Formula & Symmetry & Case & Functional & Remark & Result \\
\hline
amorphous InGaZnO$_4$ with 6.9 OH/nm² & - & band of the In-O stretch of OH bonded to Al and In (mixed with the skeletal bend at Al bonded to two C and two O; one mode per cell) at the reacting site after the step O-H* + AlMe3 → O-AlMe2* + CH4, slab model with a cell area of 1.2 nm² & rev-vdW-DF2 & such values missed their lab check in r2SCAN+rVV10; one small patch, and a learned potential made the glass; the product may have lower forms & vibrational frequency in the harmonic approximation 348 1/cm \\
Ru(0001), with a quarter layer of O in hcp hollows (2×2) & - & band of the antisymmetric C-H stretch of CH3 bonded to N (the highest in wavenumber of 3 such; 9 modes per cell) at the reacting site after the step Hf(NMe2)4 → Hf(NMe2)3* + NMe2*, 1.0 nm² cell & DFT (PBEsol) & such values missed their lab check in r2SCAN+rVV10; the product may have lower forms & intensity-weighted ⟨ν̃_harm⟩ 2982 1/cm \\
α-cristobalite SiO2(101) with 4.9 single silanols per nm² & - & band of the rock of CH3 bonded to C (the highest in wavenumber of 3 such; one mode per cell) at the reacting site after the step O-SiMe3* + AlMe2(OiPr) → O-AlMe(OiPr)* + SiMe4 (earlier: SiMe3(NMe2) binds at O-H and loses NMe2 as HNMe2), 1.6 nm² cell & DFT (PBEsol) & such values missed their lab check in r2SCAN+rVV10; the product may have lower forms & vibrational frequency in the harmonic approximation 1151 1/cm \\
clean Si(001)-2×1 & - & band of the O-H stretch of OH bonded to Ge (one mode per cell) at the reacting site after the step H2O(g) → OH* + H* (at neighbouring atoms of two dimers in one row (bare Ge and bare Ge)), 2.4 nm² cell & rev-vdW-DF2 & the product may have lower forms & vibrational frequency in the harmonic approximation 3639 1/cm \\
hydroxylated (0001) surface of α-Al$_2$O$_3$ at a bridging OH coverage of 15.3 nm⁻² & - & band of the Al-O stretch of OH bonded to two Al (one mode per cell) at the reacting site before the step O-HfCl3* + H2O → O-HfCl2(OH)* + HCl (earlier: HfCl4 binds at O-H and loses Cl as HCl), slab model with a cell area of 1.4 nm² & r2SCAN+rVV10 & such values missed their lab check in r2SCAN+rVV10; less sure, as it couples to atoms that were held & vibrational frequency in the harmonic approximation 701 1/cm; harmonic band position after H → D exchange 665 1/cm \\
β-Si3N4(10-10) with 4.5 NH2 and 4.5 NH per nm² & - & band of the antisymmetric N-H stretch of hydrogen-bonded NH2 bonded to Si (2 modes per cell) at the reacting site before the step N-H* + SiMe3(NMe2) → N-SiMe3* + HNMe2, 1.3 nm² cell & HSE06-D3(BJ) & such values missed their lab check in r2SCAN+rVV10 & intensity-weighted ⟨ν̃_harm⟩ 3583 1/cm \\
ordered Hf$_{0.5}$Zr$_{0.5}$O$_2$ & Pc & C on the O site (C$_\text{O}$), polar orthorhombic phase, Hf and Zr in alternate (001) planes, charge +3, at a 4-fold site of O, C1 symmetry, local vibrational mode: the highest of 2 & HSE06 at r2SCAN's lattice & its lab check passed, but had no case like this & vibrational frequency in the harmonic approximation 1101 1/cm \\
2H-molybdenum disulfide & - & C-F pair (C$_\text{S}$–F$_\text{S}$), 2H polytype, at the measured lattice, charge 0, C3v symmetry, local vibrational mode: the 2nd highest of 2, 2-fold degenerate & DFT (PBEsol) & - & vibrational frequency in the harmonic approximation 636 1/cm \\